DFT results

| Crystal | System | Functional | Zr-O internuclear distance across the new bond in the optimized product structure [Å] |
|---|---|---|---|
| OH-terminated anatase TiO2(001) with 4.7 terminal OH groups per nm² | reaction O-H* + ZrCp(NMe2)3 → O-Zr(C5H5)(NMe2)2* + HNMe2 (first ligand exchange), 1.28 nm² simulation cell | r2SCAN+rVV10 | 2.17 |